With LDA, we obtain for tungsten dinitride (WN2) (space group P-6m2) ((10-10)-plane biaxial strain: -2.4%) a calculated band gap of 1.21 eV.

Calculations on InGaAlVAs4 (space group Pm) (+0.8% uniaxial strain along [100]) with PBEsol yield a net moment of 0.25 μB/atom.

Calculations on Cs2AsNO6 (space group Pmm2) with r2SCAN yield a mean electron mass of 0.90 m_e.

With HSE06+D3(BJ), we obtain for Sb4SSeTe4 (space group Cm) a calculated band gap of 0.75 eV.

Calculations on ZrInAl2 (space group I-4m2) with PBEsol yield a density of states within about 0.2 eV of the Fermi level of 0.328 states/eV per atom, a mean Fermi velocity of 6.273 10⁵ m/s, a shear modulus (Hill average) of 75.82 GPa, a Young's modulus (Hill average) of 182.1 GPa, an elastic constant C11 of 177.9 GPa and an elastic constant C12 of 86.29 GPa.

With PBEsol, we obtain for AlGaP2 (space group Pmn21) a static permittivity of 11.2.

Calculations on K2ZnGeCl6 (space group R3) ((10-10) plane strained biaxially by +3%, remaining dimensions unchanged) with B3LYP yield a lowest optical phonon at the zone centre (negative if imaginary) of 35.80 cm⁻¹.

With LDA, we obtain for MgCd2WO6 (space group R3) (on the lattice of MgZn2WO6) a calculated smallest direct gap of 2.879 eV.

With PET-OMat-S+D3(BJ) (machine-learned potential), we obtain for MgCd2ZnS4 (space group P-42m) an energy of formation of -0.93 eV/atom.

Calculations on FeCo2Pb (space group Fm-3m) with PBEsol yield a volume of 13.6 Å³/atom.

Calculations on PdTe5 (space group Cmmm) (at 1.5 GPa) with HSE06 (remark: doubtful) yield a density of states within about 0.2 eV of the Fermi level of 0.278 states/eV per atom.

Calculations on TaCu2 (space group P63/mmc) with HISS+SOC yield a density of states within about 0.2 eV of the Fermi level of 0.469 states/eV per atom.